Simulation summary

Task: estimate the r²SCAN+rVV10 result for MnCoP4 (space group P2/m) (remark: doubtful: it includes the strain energy of another functional's geometry).
Answer: formation energy per atom -0.5 eV per atom

Task: estimate the r²SCAN result for MgCd2WO6 (space group No. 146).
Answer: effective mass of electrons 0.90 m_0

Q: What does MACE-MPA-0 (machine-learned potential) give for Sr2PbGeO4 (space group No. 25) (remark: doubtful: it relaxed to a cell whose proportions differ from the given one's by over 8%)?
A: The bulk modulus B0 is 21 GPa.

Task: estimate the PBEsol+D3 result for BiPTe2I2 (space group No. 6) (remark: doubtful).
Answer: effective mass of electrons 0.20 m_0